Simulation summary

Crystal	Symmetry	Case	Theory	Density of states within about 0.4 eV of the Fermi level [states/eV per atom]
HfIn2Pd	P4/mmm, tetragonal	Zn-on-In substitution (Zn_In), 1 out of 16	r2SCAN meta-GGA	0.399